[PBEsol] Pb2GeO4 (I4/mmm, no. 139) (remark: without LO-TO splitting): highest-frequency Γ mode without LO–TO splitting = 577 1/cm
[EAM (force field)] Ti3Co3Cu4 (P3m1) (remark: doubtful: it relaxed to a cell whose proportions differ from the given one's by over 8%): C44 = 36.07 GPa, Poisson's ratio from the Hill-averaged bulk and shear moduli = 0.350, isotropic aggregate VP = 4.585 km/s, aggregate shear-wave velocity VS = 2.202 km/s, elastic-constant Debye temperature TD = 308.9 K
[PBEsol] SrGeF6 (Fm-3m, no. 225): electron effective mass m* = 0.67 m_e
[LDA (VWN)] Pt7Co2 (P-31m, no. 162), in the Rh2Pt7 lattice: mean density of states in a window of roughly ±0.2 eV centred on EF = 1.276 states/eV per atom, degree of spin polarisation around EF = -37.79 %, maximum site-projected spin moment = 2.043 μB
[SG4] Ta7W (C2/m): mean density of states in a window of roughly ±0.2 eV centred on EF = 1.135 states/eV per atom
[r2SCAN] MnCu5As (P4/mmm): net magnetization = 0.64 μ_B/atom
[HSE06] RhCoCuF6 (P312, no. 149), magnetic ordering: 120° spiral: maximum site-projected spin moment = 2.771 μB, energy referenced to the solution from a parallel initial spin alignment = -0.389 meV per Co atom
[HSE06] ZnCo2Sc3 (P4/mmm, no. 123), ↑↓↑↓ spin stacking of (110) planes: computed E_gap = 0.00 eV
[r2SCAN] ScAl2Ga2N5 (C2): volume = 11.6 Å³/atom
[HSE06+D3] Kr (Im-3m, no. 229): ρ = 2.472 g cm⁻³, mean nearest-neighbour (NN) spacing = 4.182 Å, cell length a = 4.829 Å, average Kr-site bond length (8 nearest neighbors) = 4.182 Å [measured: Kr (solid, Fm-3m): density = 3.09 g/cm³ (solid, cryogenic)]
[LDA] Ta4Nb3W (P4/mmm): mean density of states in a window of roughly ±0.2 eV centred on EF = 1.254 states/eV per atom
[r2SCAN+D3(BJ)] 2H-VTe2 (P63/mmc): net magnetization = 0.33 μ_B/atom
[PBEsol] Ti7Nb6 (R-3m, no. 166), in the Nb6Mn7 lattice: mean nearest-neighbour (NN) spacing = 2.490 Å, average distance from the Ti site to the atoms in its nearest-neighbour shell = 2.623 Å
[rVV10] RhCu2Br6 (R-3, no. 148): computed E_gap = 0.00 eV
[rev-vdW-DF2] As2Se5 (C2/m, no. 12) (remark: doubtful): length of lattice vector c = 8.183 Å
[PET-OMat-S (machine-learned potential)] IrCs2F5 (P4/mmm, no. 123): Hill shear modulus = 10.77 GPa, Hill-averaged Young's modulus = 27.73 GPa, C11 = 27.79 GPa, C12 = 10.29 GPa, C13 = 11.71 GPa, C33 = 102.0 GPa